Computed values

Compound, Space group, System, Functional, Remark, Result
Sr2ZrAlO6, Fm-3m, -, vdW-DF3-opt1, -, density of states within about 0.4 eV of the Fermi energy 0.494 states/eV per atom
In₂Y₆O, "Fm-3m, no. 225", "neutral vacancy on the Y sublattice, supercell of 36 atoms", DFT-r2SCAN, -, mean radial shift ⟨Δr⟩ of the defect's first neighbours (negative if inward) 0.113 Å; maximum change in position of a host atom 0.165 Å
In₂CdO₄, "I4₁/amd, no. 141", "H substituting for O, substitution level 1/16", DFT-r2SCAN, -, calculated widest gap in the density of states around EF 1.997 eV; calculated HOMO-LUMO gap 0.000 eV
G-phase Al₁₂Mn, -, "Au substituting for Al, 2.08% Au-doped", DFT (LDA), -, density of states within about 0.4 eV of the Fermi energy 0.323 states/eV per atom
Pt₄Co₃Fe₂ (001), "C2/m, no. 12", film 7.5 angstroms in thickness, DFT-PBEsol, -, calculated band gap Eg 0.00 eV
Ag2CuAsSe4, C2, -, PET-OMat-S+D3(BJ) (machine-learned potential), -, atomic volume 23.9 Å³/atom
Ta₃B₄, "Immm, no. 71", "Sc substituting for Ta (7-fold site), substitution level 1/15", DFT-HSE06, -, density of states within about 0.4 eV of the Fermi energy 0.205 states/eV per atom
GeSe2, I-42d, "Ti substituting for Ge, 1 in 16", DFT-HSE06, doubtful: it includes the strain energy of another functional's geometry, substitution energy -1.87 eV